| Compound | Case | Method | Remark | Closest bonding distance of adsorbate Br to surface Ni [Å] |
|---|---|---|---|---|
| SiBr<sub>4</sub>/NiSi(010), clean surface, Pnma setting (b shortest) | molecular adsorption, coverage 0.89 nm⁻² | rev-vdW-DF2 | may include a relaxation of the slab itself; the thin slab distorts; the surface is metastable, as it has a lower form; at best metastable, as a reacted form is lower in r2SCAN+rVV10 | 2.60 |